Simulation summary

Crystal & Space group & Method & Formation energy [eV/atom] \\
\hline
In$_{3}$NPAs & Imm2, no. 44 & PBEsol+D3(BJ) & -0.03 \\
TiHfSr$_{2}$O$_{6}$ & I4/m, no. 87 & DFT-PBEsol & -3.33 \\